Computed values

* corderoite (Hg3S2Cl2): r2SCAN+rVV10 mean atoms-in-molecules (AIM) charge on Hg 0.69 e, mean atoms-in-molecules (AIM) charge on S -0.40 e, mean atoms-in-molecules (AIM) charge on Cl -0.64 e
* CaLa2S2F4 (No. 139): DFT (r2SCAN) mean atoms-in-molecules (AIM) charge on Ca 1.71 e, mean atoms-in-molecules (AIM) charge on La 2.09 e, mean atoms-in-molecules (AIM) charge on S -1.26 e, mean atoms-in-molecules (AIM) charge on F -0.84 e
* caesium tetrathiomolybdate (No. 62): r2SCAN+rVV10 mean atoms-in-molecules (AIM) charge on Cs 0.83 e, mean atoms-in-molecules (AIM) charge on Mo 1.62 e, mean atoms-in-molecules (AIM) charge on S -0.82 e
* Ni4Al3Si (R3): DFT (r2SCAN) mean atoms-in-molecules (AIM) charge on Ni -1.48 e, mean atoms-in-molecules (AIM) charge on Al 1.95 e, mean atoms-in-molecules (AIM) charge on Si 0.07 e
* VPd2Pt (No. 11): DFT (r2SCAN) mean atoms-in-molecules (AIM) charge on V 1.36 e, mean atoms-in-molecules (AIM) charge on Pd -0.26 e, mean atoms-in-molecules (AIM) charge on Pt -0.83 e
* C18H13ClN2O2 (No. 2): r2SCAN+rVV10 mean atoms-in-molecules (AIM) charge on C 0.18 e, mean atoms-in-molecules (AIM) charge on H 0.21 e, mean atoms-in-molecules (AIM) charge on O -1.21 e, mean atoms-in-molecules (AIM) charge on N -1.34 e, mean atoms-in-molecules (AIM) charge on Cl -0.76 e
* Bi3(Se2O5)(SeO3)3F (No. 4): DFT (r2SCAN) mean atoms-in-molecules (AIM) charge on Bi 2.13 e, mean atoms-in-molecules (AIM) charge on Se 2.08 e, mean atoms-in-molecules (AIM) charge on O -1.15 e, mean atoms-in-molecules (AIM) charge on F -0.77 e
* V4W (No. 166): DFT (r2SCAN) mean atoms-in-molecules (AIM) charge on V 0.37 e, mean atoms-in-molecules (AIM) charge on W -1.48 e
* Hf2AlSi (No. 38): DFT (r2SCAN) mean atoms-in-molecules (AIM) charge on Hf 1.20 e, mean atoms-in-molecules (AIM) charge on Al -0.01 e, mean atoms-in-molecules (AIM) charge on Si -2.39 e
* SrPu2Se4 (No. 63): r2SCAN+rVV10 mean atoms-in-molecules (AIM) charge on Sr 1.53 e, mean atoms-in-molecules (AIM) charge on Pu 1.73 e, mean atoms-in-molecules (AIM) charge on Se -1.25 e
* Sc6Co2Al (No. 71): DFT (r2SCAN) mean atoms-in-molecules (AIM) charge on Sc 1.18 e, mean atoms-in-molecules (AIM) charge on Co -2.42 e, mean atoms-in-molecules (AIM) charge on Al -2.27 e
* TiNiCu (Pnma): DFT (r2SCAN) mean atoms-in-molecules (AIM) charge on Ti 1.41 e, mean atoms-in-molecules (AIM) charge on Ni -0.81 e, mean atoms-in-molecules (AIM) charge on Cu -0.60 e